GaInN<sub>5</sub>Sc<sub>3</sub> in #44 / r2SCAN (remark: doubtful: the cell and its end members may not have kept one structure) / ΔH<sub>mix</sub> relative to Sc<sub>4</sub>InN<sub>5</sub> (Immm) and Ga<sub>4</sub>InN<sub>5</sub> (Immm): 28.48 meV per atom
Sc2Ga2InN5 in Immm / PBE0 (remark: doubtful: the cell and its end members may not have kept one structure) / ΔH<sub>mix</sub> relative to Sc<sub>4</sub>InN<sub>5</sub> (Immm) and Ga<sub>4</sub>InN<sub>5</sub> (Immm): 38.57 meV per atom